Relaxed structures from a DFT study of P at the coincidence interface of Ru(0001) with TiN(001)

They can include metastable forms and reference structures, such as a clean host or a free molecule. Learned potentials proposed many of the starting structures, and made any amorphous part.

A periodic cell (N44PRu95Ti44), relaxed in r2SCAN with the first 38 atoms held:
184
Lattice="-2.7043 9.368 0 -10.8172 0 0 -0.429 -0.5017 21.4518" pbc="T T T"
Ti -2.168 0.465 18.149
N -4.201 0.799 18.135
Ti -6.295 1.341 18.107
N -8.354 1.766 18.148
Ti -3.885 2.95 18.144
N -5.932 3.42 18.097
Ti -7.97 3.885 18.119
Ti -5.561 5.494 18.135
N -7.658 6.037 18.132
Ti -9.691 6.379 18.146
N -5.207 7.596 18.126
Ti -7.274 8.098 18.121
N -9.36 8.602 18.129
N -10.891 -0.011 18.208
Ti -10.409 2.086 18.245
N -1.807 2.53 18.185
N -10.05 4.297 18.181
Ti -12.274 4.745 18.24
N -3.506 5.061 18.154
N -11.797 6.827 18.204
Ti -3.165 7.312 18.187
Ti -11.395 8.887 18.195
Ru -6.598 -0.209 20.249
Ru -7.976 2.171 20.239
Ru -5.228 7.061 20.241
Ru -3.906 0.036 20.282
Ru -2.406 2.287 20.295
Ru -9.383 4.516 20.277
Ru -3.836 4.66 20.254
Ru -7.951 6.779 20.281
Ru -1.024 -0.087 20.388
Ru -5.298 2.245 20.419
Ru -6.622 4.506 20.42
Ru -10.725 6.883 20.445
Ru -9.309 -0.116 20.604
Ru -13.286 6.917 20.571
Ru -10.657 2.24 20.667
Ru -11.979 4.565 20.661
Ru -4.782 1.168 0.984
Ru -2.069 1.167 1.024
Ru -6.146 3.494 1.042
Ru -3.427 3.522 1.033
Ru -7.488 5.826 1.016
Ru -4.781 5.882 1.01
Ru -8.825 8.164 1
Ru -6.138 8.223 0.953
Ru -7.456 1.158 1.064
Ru -8.81 3.52 1.118
Ru -10.165 5.87 1.146
Ru -3.448 8.195 1.063
Ru -10.203 1.177 1.21
Ru -11.576 3.508 1.207
Ru -2.101 5.857 1.164
Ru -11.543 8.209 1.187
Ru -6.111 0.375 3.16
Ru -3.417 0.374 3.164
Ru -0.735 0.365 3.233
Ru -7.466 2.717 3.182
Ru -4.763 2.719 3.174
Ru -2.095 2.702 3.219
Ru -8.819 5.072 3.198
Ru -6.106 5.071 3.178
Ru -3.437 5.06 3.192
Ru -10.177 7.42 3.225
Ru -7.46 7.412 3.159
Ru -4.777 7.408 3.182
Ru -8.826 0.389 3.255
Ru -10.179 2.733 3.262
Ru -11.538 5.08 3.26
Ru -12.901 7.413 3.263
Ru -7.473 1.153 5.327
Ru -4.746 1.152 5.28
Ru -8.812 3.514 5.332
Ru -6.111 3.484 5.286
Ru -3.398 3.526 5.346
Ru -7.468 5.832 5.29
Ru -4.714 5.864 5.348
Ru -8.825 8.18 5.301
Ru -6.082 8.192 5.312
Ru -2.037 1.134 5.365
Ru -10.187 1.151 5.395
Ru -11.538 3.5 5.37
Ru -2.06 5.847 5.402
Ru -10.163 5.861 5.353
Ru -11.537 8.192 5.399
Ru -3.399 8.186 5.409
Ru -6.06 5.059 7.339
Ru -7.44 7.399 7.331
Ru -6.113 0.363 7.363
Ru -7.493 2.709 7.407
Ru -4.73 2.708 7.386
Ru -8.833 5.06 7.443
Ru -3.38 0.354 7.464
Ru -2.103 2.647 7.503
Ru -10.127 2.746 7.473
Ru -11.479 5.077 7.488
Ru -10.196 7.413 7.52
Ru -0.669 0.327 7.626
Ru -8.843 0.416 7.566
Ru -3.381 5.046 7.583
Ru -12.846 7.353 7.629
Ru -4.731 7.391 7.56
P -11.626 3.339 9.231
Ru -6.099 3.511 9.325
Ru -7.397 5.861 9.318
Ru -4.786 1.122 9.394
Ru -8.754 8.19 9.418
Ru -7.377 1.219 9.565
Ru -6.225 8.161 9.573
Ru -4.868 5.761 9.707
Ru -2.07 0.939 9.785
Ru -10.199 1.492 9.8
Ru -3.537 3.367 9.766
Ru -8.6 3.622 9.759
Ru -12.619 5.423 9.808
Ru -9.994 5.997 9.791
Ru -3.318 7.889 9.8
Ru -11.477 8.374 9.771
Ti -4.166 0.819 11.815
N -6.354 1.297 11.814
Ti -1.758 2.637 11.803
Ti -5.887 3.382 11.788
N -8.089 3.83 11.837
Ti -10.21 4.227 11.812
N -5.535 5.591 11.832
Ti -7.744 6.03 11.771
N -7.269 8.132 11.811
Ti -9.439 8.622 11.824
Ti -10.884 0.036 11.854
N -2.12 0.516 11.878
Ti -8.448 1.741 11.858
N -10.494 2.117 11.886
N -3.829 3.052 11.861
N -12.243 4.761 11.885
Ti -3.473 5.157 11.872
N -9.79 6.366 11.865
Ti -11.864 6.83 11.867
N -3.132 7.334 11.892
Ti -5.178 7.644 11.866
N -11.485 8.914 11.881
N -4.225 0.877 13.914
Ti -6.317 1.323 13.937
N -8.407 1.724 13.946
N -1.764 2.587 13.941
Ti -3.836 2.993 13.944
N -5.951 3.43 13.9
Ti -8.048 3.881 13.905
N -10.131 4.276 13.938
Ti -5.582 5.527 13.925
N -7.665 5.98 13.9
Ti -9.755 6.391 13.931
N -5.209 7.69 13.944
Ti -7.3 8.101 13.931
N -9.384 8.538 13.924
N -10.86 0.029 13.963
Ti -2.13 0.483 13.956
Ti -10.502 2.129 13.988
Ti -12.214 4.73 13.995
N -3.486 5.141 13.957
N -11.847 6.835 13.962
Ti -3.118 7.308 13.986
Ti -11.48 8.927 13.971
Ti -4.215 0.833 16.02
N -6.306 1.3 16.036
N -3.848 2.986 16.047
Ti -5.938 3.421 16.006
N -8.03 3.858 16.03
N -5.573 5.545 16.038
Ti -7.657 6.011 16.018
Ti -5.2 7.647 16.044
N -7.292 8.106 16.035
Ti -9.377 8.571 16.035
Ti -10.852 0.034 16.081
N -2.126 0.439 16.06
Ti -8.401 1.732 16.053
N -10.489 2.15 16.102
Ti -1.751 2.598 16.087
Ti -10.125 4.251 16.087
N -12.201 4.698 16.105
Ti -3.48 5.12 16.061
N -9.749 6.406 16.053
Ti -11.836 6.812 16.076
N -3.106 7.252 16.088
N -11.473 8.963 16.085

A periodic cell (N44PRu95Ti44), relaxed in r2SCAN with the first 38 atoms held:
184
Lattice="-2.7043 9.368 0 -10.8172 0 0 -0.429 -0.5017 21.4518" pbc="T T T"
Ti -2.168 0.465 18.149
N -4.201 0.799 18.135
Ti -6.295 1.341 18.107
N -8.354 1.766 18.148
Ti -3.885 2.95 18.144
N -5.932 3.42 18.097
Ti -7.97 3.885 18.119
Ti -5.561 5.494 18.135
N -7.658 6.037 18.132
Ti -9.691 6.379 18.146
N -5.207 7.596 18.126
Ti -7.274 8.098 18.121
N -9.36 8.602 18.129
N -10.891 -0.011 18.208
Ti -10.409 2.086 18.245
N -1.807 2.53 18.185
N -10.05 4.297 18.181
Ti -12.274 4.745 18.24
N -3.506 5.061 18.154
N -11.797 6.827 18.204
Ti -3.165 7.312 18.187
Ti -11.395 8.887 18.195
Ru -6.598 -0.209 20.249
Ru -7.976 2.171 20.239
Ru -5.228 7.061 20.241
Ru -3.906 0.036 20.282
Ru -2.406 2.287 20.295
Ru -9.383 4.516 20.277
Ru -3.836 4.66 20.254
Ru -7.951 6.779 20.281
Ru -1.024 -0.087 20.388
Ru -5.298 2.245 20.419
Ru -6.622 4.506 20.42
Ru -10.725 6.883 20.445
Ru -9.309 -0.116 20.604
Ru -13.286 6.917 20.571
Ru -10.657 2.24 20.667
Ru -11.979 4.565 20.661
Ru -4.797 1.172 0.985
Ru -2.084 1.172 1.023
Ru -6.161 3.5 1.046
Ru -3.446 3.524 1.045
Ru -7.5 5.826 1.017
Ru -4.8 5.886 1.009
Ru -8.838 8.172 0.999
Ru -6.156 8.225 0.963
Ru -7.471 1.169 1.066
Ru -8.827 3.528 1.134
Ru -10.18 5.872 1.148
Ru -2.123 5.859 1.147
Ru -3.459 8.204 1.057
Ru -10.221 1.182 1.204
Ru -11.591 3.509 1.199
Ru -11.56 8.212 1.186
Ru -6.138 0.387 3.158
Ru -3.443 0.385 3.166
Ru -0.762 0.38 3.235
Ru -7.493 2.729 3.199
Ru -4.797 2.736 3.176
Ru -2.122 2.715 3.212
Ru -8.847 5.082 3.205
Ru -6.141 5.079 3.202
Ru -3.464 5.066 3.186
Ru -10.207 7.426 3.217
Ru -7.486 7.42 3.155
Ru -4.814 7.43 3.162
Ru -8.856 0.401 3.255
Ru -10.209 2.742 3.268
Ru -11.567 5.088 3.257
Ru -12.929 7.423 3.261
Ru -7.505 1.168 5.332
Ru -4.785 1.162 5.277
Ru -6.154 3.524 5.335
Ru -3.423 3.523 5.348
Ru -7.508 5.84 5.316
Ru -4.768 5.885 5.308
Ru -8.868 8.201 5.285
Ru -6.131 8.216 5.317
Ru -10.227 1.168 5.388
Ru -2.082 1.173 5.372
Ru -11.578 3.515 5.366
Ru -8.874 3.519 5.352
Ru -10.22 5.873 5.358
Ru -2.112 5.858 5.377
Ru -11.577 8.211 5.392
Ru -3.457 8.203 5.39
P -5.964 5.151 7.213
Ru -7.503 7.458 7.342
Ru -6.134 0.367 7.366
Ru -7.578 2.692 7.416
Ru -4.725 2.687 7.381
Ru -8.946 5.05 7.439
Ru -3.431 0.411 7.495
Ru -2.091 2.712 7.543
Ru -10.204 2.76 7.526
Ru -11.543 5.106 7.511
Ru -3.474 5.051 7.542
Ru -10.234 7.44 7.491
Ru -0.742 0.346 7.605
Ru -8.849 0.444 7.556
Ru -12.916 7.421 7.557
Ru -4.815 7.412 7.553
Ru -6.115 3.658 9.205
Ru -7.361 5.804 9.203
Ru -4.819 1.181 9.444
Ru -8.818 8.228 9.409
Ru -7.365 1.247 9.575
Ru -11.492 3.593 9.579
Ru -2.012 5.863 9.579
Ru -6.298 8.197 9.637
Ru -10.183 1.327 9.723
Ru -3.371 8.096 9.72
Ru -2.075 1.038 9.767
Ru -3.455 3.436 9.768
Ru -8.723 3.602 9.766
Ru -4.802 5.843 9.827
Ru -10.146 5.943 9.757
Ru -11.514 8.331 9.754
Ti -5.868 3.33 11.679
Ti -7.708 6.036 11.66
Ti -4.132 0.797 11.818
N -6.331 1.286 11.781
N -8.062 3.818 11.813
N -5.519 5.571 11.832
N -9.761 6.346 11.843
N -7.229 8.116 11.78
Ti -9.436 8.587 11.813
Ti -10.843 0.016 11.895
N -2.097 0.512 11.881
Ti -8.443 1.724 11.851
N -10.469 2.075 11.871
Ti -1.741 2.617 11.863
N -3.805 3.047 11.851
Ti -10.153 4.231 11.88
N -12.19 4.692 11.925
Ti -3.412 5.165 11.869
Ti -11.832 6.774 11.892
N -3.089 7.318 11.896
Ti -5.122 7.658 11.859
N -11.466 8.878 11.876
N -4.21 0.865 13.91
Ti -6.3 1.311 13.921
N -8.385 1.71 13.943
Ti -3.84 3 13.931
N -5.932 3.418 13.874
Ti -8.002 3.875 13.893
Ti -5.571 5.513 13.884
N -7.645 5.97 13.882
Ti -9.722 6.383 13.942
N -5.187 7.678 13.943
Ti -7.28 8.075 13.917
N -9.362 8.522 13.913
N -10.839 0.013 13.978
Ti -2.115 0.473 13.965
Ti -10.473 2.113 13.989
N -1.744 2.572 13.973
N -10.102 4.261 13.969
Ti -12.192 4.698 13.999
N -3.466 5.128 13.964
N -11.822 6.817 13.972
Ti -3.099 7.285 13.993
Ti -11.456 8.912 13.975
Ti -4.207 0.827 16.014
N -6.296 1.297 16.028
N -3.843 2.982 16.043
Ti -5.929 3.414 16.01
N -8.015 3.853 16.026
N -5.564 5.539 16.026
Ti -7.642 6.002 16.022
Ti -5.192 7.643 16.043
N -7.281 8.099 16.027
Ti -9.365 8.565 16.027
Ti -10.842 0.025 16.081
N -2.118 0.432 16.064
Ti -8.384 1.728 16.051
N -10.477 2.142 16.107
Ti -1.744 2.591 16.095
Ti -10.107 4.246 16.091
N -12.19 4.691 16.115
Ti -3.477 5.115 16.066
N -9.734 6.401 16.053
Ti -11.823 6.803 16.079
N -3.096 7.244 16.094
N -11.461 8.957 16.086

A periodic cell (N44PRu95Ti44), relaxed in r2SCAN with the first 38 atoms held:
184
Lattice="-2.7043 9.368 0 -10.8172 0 0 -0.429 -0.5017 21.4518" pbc="T T T"
Ti -2.168 0.465 18.149
N -4.201 0.799 18.135
Ti -6.295 1.341 18.107
N -8.354 1.766 18.148
Ti -3.885 2.95 18.144
N -5.932 3.42 18.097
Ti -7.97 3.885 18.119
Ti -5.561 5.494 18.135
N -7.658 6.037 18.132
Ti -9.691 6.379 18.146
N -5.207 7.596 18.126
Ti -7.274 8.098 18.121
N -9.36 8.602 18.129
N -10.891 -0.011 18.208
Ti -10.409 2.086 18.245
N -1.807 2.53 18.185
N -10.05 4.297 18.181
Ti -12.274 4.745 18.24
N -3.506 5.061 18.154
N -11.797 6.827 18.204
Ti -3.165 7.312 18.187
Ti -11.395 8.887 18.195
Ru -6.598 -0.209 20.249
Ru -7.976 2.171 20.239
Ru -5.228 7.061 20.241
Ru -3.906 0.036 20.282
Ru -2.406 2.287 20.295
Ru -9.383 4.516 20.277
Ru -3.836 4.66 20.254
Ru -7.951 6.779 20.281
Ru -1.024 -0.087 20.388
Ru -5.298 2.245 20.419
Ru -6.622 4.506 20.42
Ru -10.725 6.883 20.445
Ru -9.309 -0.116 20.604
Ru -13.286 6.917 20.571
Ru -10.657 2.24 20.667
Ru -11.979 4.565 20.661
Ru -4.797 1.181 0.985
Ru -2.087 1.183 1.021
Ru -6.161 3.508 1.038
Ru -3.446 3.541 1.035
Ru -7.506 5.843 1.006
Ru -4.8 5.901 1.006
Ru -8.837 8.185 0.998
Ru -6.159 8.244 0.951
Ru -7.472 1.181 1.065
Ru -8.832 3.542 1.118
Ru -10.184 5.889 1.144
Ru -2.125 5.87 1.149
Ru -3.459 8.218 1.067
Ru -10.224 1.197 1.203
Ru -11.593 3.526 1.204
Ru -11.561 8.231 1.183
Ru -4.819 7.461 3.148
Ru -8.861 0.435 3.248
Ru -6.141 0.411 3.165
Ru -3.451 0.418 3.174
Ru -0.774 0.41 3.235
Ru -2.12 2.737 3.2
Ru -7.5 2.754 3.183
Ru -4.804 2.753 3.167
Ru -8.85 5.104 3.195
Ru -6.15 5.101 3.161
Ru -3.472 5.096 3.202
Ru -7.493 7.447 3.164
Ru -12.945 7.452 3.244
Ru -10.203 7.455 3.202
Ru -10.215 2.772 3.262
Ru -11.575 5.105 3.25
Ru -7.53 1.213 5.324
Ru -4.789 1.215 5.301
Ru -6.154 3.545 5.288
Ru -3.433 3.532 5.336
Ru -8.88 3.552 5.346
Ru -10.216 5.913 5.329
Ru -7.517 5.882 5.287
Ru -4.809 5.937 5.298
Ru -8.87 8.226 5.293
Ru -6.129 8.251 5.317
Ru -10.241 1.219 5.385
Ru -2.099 1.218 5.392
Ru -11.587 3.548 5.389
Ru -2.119 5.907 5.366
Ru -11.573 8.256 5.353
Ru -3.458 8.25 5.393
P -3.733 4.976 7.193
Ru -6.177 0.434 7.338
Ru -7.492 7.459 7.34
Ru -7.54 2.774 7.391
Ru -4.805 2.777 7.445
Ru -8.933 5.106 7.421
Ru -6.145 5.125 7.381
Ru -3.438 0.41 7.528
Ru -11.511 5.144 7.457
Ru -12.906 7.54 7.496
Ru -10.266 7.471 7.467
Ru -4.812 7.473 7.548
Ru -0.779 0.44 7.623
Ru -8.915 0.454 7.559
Ru -2.096 2.744 7.612
Ru -10.252 2.827 7.579
Ru -2.595 5.587 9.04
Ru -7.568 5.913 9.328
Ru -6.21 3.563 9.375
Ru -8.855 8.274 9.355
Ru -7.467 1.247 9.509
Ru -4.922 1.188 9.453
Ru -6.336 8.196 9.643
Ru -8.812 3.631 9.688
Ru -11.653 3.817 9.738
Ru -2.122 0.981 9.803
Ru -10.252 1.393 9.756
Ru -10.123 6.018 9.754
Ru -3.359 7.979 9.758
Ru -11.502 8.405 9.778
Ru -3.548 3.323 9.911
Ru -5.052 5.848 9.889
N -6.295 1.263 11.829
Ti -5.858 3.328 11.803
N -8.044 3.792 11.827
N -12.154 4.63 11.837
Ti -3.411 5.128 11.828
Ti -7.654 5.984 11.794
N -9.749 6.331 11.849
Ti -11.858 6.732 11.834
N -7.218 8.097 11.823
Ti -9.418 8.553 11.802
Ti -10.828 -0.023 11.88
N -2.091 0.473 11.901
Ti -4.149 0.769 11.852
Ti -8.411 1.723 11.856
N -10.445 2.044 11.883
Ti -1.714 2.548 11.881
N -3.797 3.001 11.911
Ti -10.111 4.227 11.876
N -5.509 5.546 11.879
N -3.071 7.261 11.853
Ti -5.127 7.664 11.873
N -11.457 8.859 11.871
N -4.199 0.842 13.933
Ti -6.297 1.27 13.942
N -8.375 1.691 13.947
Ti -3.814 2.984 13.942
N -5.923 3.402 13.913
Ti -8.005 3.857 13.93
Ti -5.534 5.511 13.916
N -7.639 5.954 13.912
Ti -9.739 6.383 13.935
N -11.817 6.791 13.934
Ti -7.276 8.06 13.942
N -9.357 8.502 13.918
N -10.828 -0.015 13.971
Ti -2.099 0.446 13.978
Ti -10.46 2.084 13.987
N -1.728 2.547 13.977
N -10.094 4.242 13.966
Ti -12.179 4.667 13.984
N -3.446 5.108 13.951
Ti -3.081 7.253 13.983
N -5.174 7.662 13.953
Ti -11.449 8.886 13.955
Ti -4.202 0.817 16.028
N -6.292 1.284 16.039
N -3.834 2.974 16.05
Ti -5.922 3.4 16.018
N -8.012 3.843 16.039
N -5.555 5.531 16.037
Ti -7.644 5.991 16.019
Ti -5.181 7.637 16.049
N -7.279 8.092 16.04
Ti -9.366 8.555 16.036
Ti -10.833 0.006 16.081
N -2.11 0.422 16.07
Ti -8.384 1.722 16.054
N -10.471 2.131 16.107
Ti -1.731 2.581 16.095
Ti -10.109 4.24 16.088
N -12.184 4.68 16.106
Ti -3.461 5.11 16.061
N -9.735 6.392 16.055
Ti -11.822 6.787 16.067
N -3.089 7.234 16.088
N -11.459 8.945 16.081

A periodic cell (N44PRu96Ti44), relaxed in r2SCAN with the first 38 atoms held:
185
Lattice="-2.7043 9.368 0 -10.8172 0 0 -0.429 -0.5017 21.4518" pbc="T T T"
Ti -2.168 0.465 18.149
N -4.201 0.799 18.135
Ti -6.295 1.341 18.107
N -8.354 1.766 18.148
Ti -3.885 2.95 18.144
N -5.932 3.42 18.097
Ti -7.97 3.885 18.119
Ti -5.561 5.494 18.135
N -7.658 6.037 18.132
Ti -9.691 6.379 18.146
N -5.207 7.596 18.126
Ti -7.274 8.098 18.121
N -9.36 8.602 18.129
N -10.891 -0.011 18.208
Ti -10.409 2.086 18.245
N -1.807 2.53 18.185
N -10.05 4.297 18.181
Ti -12.274 4.745 18.24
N -3.506 5.061 18.154
N -11.797 6.827 18.204
Ti -3.165 7.312 18.187
Ti -11.395 8.887 18.195
Ru -6.598 -0.209 20.249
Ru -7.976 2.171 20.239
Ru -5.228 7.061 20.241
Ru -3.906 0.036 20.282
Ru -2.406 2.287 20.295
Ru -9.383 4.516 20.277
Ru -3.836 4.66 20.254
Ru -7.951 6.779 20.281
Ru -1.024 -0.087 20.388
Ru -5.298 2.245 20.419
Ru -6.622 4.506 20.42
Ru -10.725 6.883 20.445
Ru -9.309 -0.116 20.604
Ru -13.286 6.917 20.571
Ru -10.657 2.24 20.667
Ru -11.979 4.565 20.661
Ru -6.156 8.23 0.934
Ru -4.802 1.175 0.974
Ru -2.086 1.179 1.007
Ru -6.161 3.499 1.032
Ru -3.447 3.535 1.022
Ru -7.502 5.832 1.005
Ru -4.8 5.891 0.995
Ru -8.836 8.175 0.984
Ru -3.462 8.202 1.046
Ru -7.467 1.171 1.052
Ru -8.82 3.536 1.104
Ru -10.177 5.88 1.136
Ru -2.125 5.862 1.132
Ru -10.216 1.186 1.191
Ru -11.59 3.52 1.183
Ru -11.554 8.216 1.17
Ru -6.141 0.389 3.145
Ru -3.459 0.387 3.123
Ru -7.489 7.429 3.134
Ru -4.817 7.42 3.138
Ru -8.843 0.403 3.227
Ru -0.766 0.388 3.191
Ru -7.495 2.733 3.175
Ru -4.795 2.739 3.16
Ru -2.128 2.745 3.165
Ru -10.201 2.763 3.228
Ru -11.563 5.1 3.237
Ru -8.844 5.085 3.18
Ru -6.133 5.084 3.163
Ru -3.471 5.082 3.172
Ru -12.921 7.425 3.231
Ru -10.198 7.433 3.197
Ru -2.151 1.215 5.215
Ru -10.191 1.206 5.31
Ru -7.508 1.183 5.305
Ru -4.79 1.162 5.258
Ru -11.571 3.523 5.332
Ru -8.849 3.527 5.314
Ru -6.153 3.507 5.282
Ru -3.426 3.554 5.332
Ru -10.198 5.88 5.326
Ru -7.499 5.861 5.266
Ru -4.776 5.884 5.324
Ru -2.105 5.87 5.348
Ru -8.857 8.208 5.278
Ru -6.126 8.214 5.274
Ru -3.464 8.171 5.302
Ru -11.565 8.212 5.374
Ru -0.812 0.429 7.235
Ru -4.737 2.714 7.339
Ru -6.116 5.083 7.347
Ru -7.479 7.442 7.31
Ru -6.161 0.396 7.355
Ru -3.396 0.387 7.424
Ru -7.532 2.72 7.414
Ru -11.528 5.117 7.444
Ru -8.866 5.073 7.416
Ru -8.837 0.446 7.494
Ru -2.093 2.704 7.455
Ru -10.169 2.77 7.502
Ru -3.445 5.078 7.513
Ru -12.922 7.391 7.531
Ru -10.216 7.426 7.461
Ru -4.783 7.398 7.531
P -10.629 -0.093 9.073
Ru -6.055 3.465 9.293
Ru -7.494 5.939 9.3
Ru -4.762 1.153 9.375
Ru -8.792 8.228 9.386
Ru -11.602 3.555 9.469
Ru -7.309 1.26 9.621
Ru -12.723 5.736 9.598
Ru -6.226 8.159 9.56
Ru -8.563 3.694 9.71
Ru -1.964 0.976 9.811
Ru -3.4 3.4 9.767
Ru -5.052 5.693 9.756
Ru -10.127 5.946 9.754
Ru -11.447 8.301 9.907
Ru -10.057 1.729 10.078
Ru -3.457 7.603 10.068
Ti -4.139 0.807 11.798
N -6.33 1.274 11.819
Ti -5.852 3.394 11.786
Ti -7.728 5.955 11.796
N -7.252 8.116 11.833
Ti -10.848 -0.004 11.906
N -2.094 0.494 11.902
Ti -8.363 1.753 11.948
Ti -1.746 2.622 11.869
N -3.797 3.027 11.863
N -8.046 3.829 11.852
Ti -10.167 4.225 11.895
Ti -3.425 5.127 11.888
N -5.53 5.55 11.867
N -9.769 6.332 11.873
Ti -11.818 6.742 11.931
Ti -5.222 7.627 11.934
Ti -9.393 8.58 11.854
N -11.452 8.867 11.944
N -10.455 2.1 12.02
N -12.198 4.693 11.959
N -3.126 7.261 12.027
N -4.206 0.86 13.92
N -5.927 3.41 13.912
N -7.65 5.969 13.921
N -9.362 8.517 13.942
N -10.844 0.004 13.995
Ti -2.121 0.468 13.976
Ti -6.273 1.304 13.955
N -8.375 1.705 13.997
Ti -10.48 2.105 14.02
N -1.745 2.567 13.989
Ti -3.831 2.977 13.963
Ti -8.012 3.875 13.961
N -10.105 4.259 13.985
Ti -12.198 4.69 14.028
N -3.469 5.111 13.981
Ti -5.564 5.5 13.95
Ti -9.733 6.379 13.978
N -11.826 6.806 14.006
Ti -3.101 7.277 14.015
N -5.201 7.673 13.986
Ti -7.297 8.084 13.953
Ti -11.453 8.908 13.986
Ti -4.206 0.829 16.035
N -6.294 1.292 16.045
Ti -5.922 3.411 16.019
Ti -7.648 5.997 16.028
N -7.282 8.099 16.048
Ti -9.364 8.559 16.048
Ti -10.841 0.022 16.109
N -2.116 0.431 16.073
Ti -8.381 1.726 16.076
N -10.478 2.138 16.123
Ti -1.748 2.587 16.115
N -3.839 2.977 16.058
N -8.017 3.851 16.053
Ti -10.117 4.247 16.107
N -12.193 4.687 16.136
Ti -3.472 5.106 16.079
N -5.562 5.536 16.052
N -9.739 6.398 16.073
Ti -11.823 6.798 16.104
N -3.097 7.241 16.106
Ti -5.199 7.643 16.063
N -11.464 8.951 16.099

A slab (N44PRu96Ti44), relaxed in r2SCAN with the first 38 atoms held:
185
Lattice="-2.7043 9.368 0 -10.8172 0 0 0 0 32.19" pbc="T T F"
N -4.201 0.799 12.841
Ti -6.295 1.341 12.812
Ti -3.885 2.95 12.849
N -5.932 3.42 12.803
Ti -7.97 3.885 12.824
Ti -5.561 5.494 12.841
N -7.658 6.037 12.838
N -5.207 7.596 12.832
Ti -7.274 8.098 12.827
N -9.36 8.602 12.834
Ti -2.168 0.465 12.855
N -8.354 1.766 12.853
N -1.807 2.53 12.89
N -10.05 4.297 12.887
Ti -1.456 4.745 12.945
N -3.506 5.061 12.86
Ti -9.691 6.379 12.852
N -11.797 6.827 12.91
Ti -3.165 7.312 12.892
Ti -11.395 8.887 12.901
N -2.778 9.357 12.914
Ti -10.409 2.086 12.95
Ru -7.976 2.171 14.945
Ru -5.228 7.061 14.946
Ru -3.906 0.036 14.987
Ru -2.406 2.287 15.001
Ru -9.383 4.516 14.982
Ru -3.836 4.66 14.959
Ru -7.951 6.779 14.987
Ru -9.302 9.159 14.955
Ru -5.298 2.245 15.125
Ru -6.622 4.506 15.125
Ru -3.728 9.281 15.093
Ru -10.725 6.883 15.151
Ru -2.468 6.917 15.277
Ru -12.013 9.252 15.31
Ru -10.657 2.24 15.373
Ru -11.979 4.565 15.367
N -2.115 0.434 6.516
N -6.299 1.29 6.502
N -10.48 2.142 6.518
N -3.835 2.989 6.509
N -8.022 3.845 6.506
N -1.379 4.692 6.52
N -5.558 5.545 6.503
N -9.744 6.399 6.513
N -3.098 7.245 6.52
N -7.282 8.102 6.501
N -11.465 8.955 6.518
Ti -0.027 0.013 6.684
Ti -4.201 0.861 6.661
Ti -8.397 1.716 6.674
Ti -1.742 2.566 6.682
Ti -5.929 3.415 6.654
Ti -10.116 4.267 6.68
Ti -3.461 5.118 6.675
Ti -7.658 5.971 6.66
Ti -11.83 6.823 6.683
Ti -5.184 7.672 6.668
Ti -9.377 8.529 6.667
N -4.208 0.861 8.631
Ti -6.301 1.29 8.649
N -8.392 1.712 8.649
N -5.929 3.417 8.622
Ti -5.556 5.542 8.647
N -7.65 5.972 8.631
N -5.189 7.675 8.641
Ti -7.28 8.1 8.647
N -9.373 8.526 8.639
N -0.027 0.012 8.661
Ti -2.117 0.436 8.665
Ti -10.481 2.137 8.674
N -1.746 2.567 8.664
Ti -3.837 2.987 8.655
Ti -8.022 3.848 8.653
N -10.112 4.267 8.662
Ti -1.377 4.697 8.676
N -3.466 5.121 8.652
Ti -9.741 6.398 8.662
N -11.831 6.823 8.659
Ti -3.099 7.254 8.672
Ti -11.465 8.948 8.672
Ti -4.198 0.841 10.708
Ti -8.397 1.725 10.735
Ti -5.926 3.42 10.7
Ti -3.467 5.105 10.741
Ti -7.655 5.995 10.706
Ti -5.185 7.648 10.725
Ti -9.378 8.551 10.721
Ti -0.029 0.018 10.756
N -2.116 0.431 10.781
N -6.298 1.293 10.754
N -10.481 2.142 10.818
Ti -1.742 2.575 10.769
N -3.837 2.981 10.77
N -8.021 3.852 10.761
Ti -10.118 4.257 10.772
N -1.377 4.691 10.819
N -5.56 5.54 10.761
N -9.742 6.402 10.78
Ti -11.83 6.813 10.754
N -3.097 7.245 10.8
N -7.282 8.101 10.755
N -11.467 8.955 10.802
Ru -6.581 7.722 17.116
Ru -7.888 0.665 17.224
Ru -5.222 0.673 17.153
Ru -2.511 0.668 17.176
Ru -6.584 2.994 17.204
Ru -3.871 3.02 17.195
Ru -7.92 5.328 17.178
Ru -5.227 5.382 17.175
Ru -9.259 7.67 17.157
Ru -3.889 7.696 17.209
Ru -9.24 3.027 17.273
Ru -10.593 5.37 17.3
Ru -2.542 5.353 17.31
Ru -11.971 7.708 17.34
Ru -10.638 0.676 17.354
Ru -1.197 3.006 17.351
Ru -5.217 2.224 19.339
Ru -6.565 4.575 19.339
Ru -3.893 4.567 19.333
Ru -7.911 6.914 19.325
Ru -5.239 6.919 19.331
Ru -9.258 9.244 19.331
Ru -6.576 9.253 19.319
Ru -10.613 2.246 19.399
Ru -7.913 2.222 19.355
Ru -2.545 2.213 19.359
Ru -11.975 4.587 19.396
Ru -9.261 4.575 19.369
Ru -10.61 6.919 19.378
Ru -2.527 6.919 19.388
Ru -3.891 9.249 19.362
Ru -11.96 9.266 19.395
Ru -10.629 0.666 21.505
Ru -7.909 0.666 21.51
Ru -5.213 0.668 21.483
Ru -2.515 0.671 21.507
Ru -9.265 3.007 21.52
Ru -6.563 3.011 21.469
Ru -3.867 3.016 21.506
Ru -1.169 3.005 21.488
Ru -2.523 5.35 21.505
Ru -10.62 5.351 21.524
Ru -7.91 5.355 21.493
Ru -5.216 5.356 21.499
Ru -11.975 7.69 21.523
Ru -9.26 7.695 21.496
Ru -6.567 7.695 21.491
Ru -3.874 7.697 21.484
Ru -7.916 2.227 23.642
Ru -5.213 2.229 23.647
Ru -2.514 2.229 23.648
Ru -9.262 4.572 23.638
Ru -6.561 4.567 23.647
Ru -3.868 4.57 23.622
Ru -10.616 6.911 23.643
Ru -7.916 6.911 23.639
Ru -5.212 6.91 23.646
Ru -11.97 9.261 23.643
Ru -9.266 9.253 23.64
Ru -6.571 9.255 23.632
Ru -3.862 9.256 23.648
Ru -10.616 2.224 23.651
Ru -11.978 4.564 23.654
Ru -2.517 6.909 23.651
Ru -10.611 0.66 25.685
Ru -7.906 0.669 25.688
Ru -5.214 0.677 25.691
Ru -2.521 0.665 25.691
Ru -9.267 3.021 25.688
Ru -6.6 2.979 25.682
Ru -1.119 2.977 25.682
Ru -10.63 5.354 25.694
Ru -7.902 5.351 25.693
Ru -2.395 5.414 25.749
Ru -11.968 7.681 25.689
Ru -9.272 7.682 25.684
Ru -6.564 7.685 25.689
Ru -3.856 7.729 25.683
Ru -3.862 2.883 25.753
Ru -5.325 5.415 25.753
P -3.858 4.574 27.29
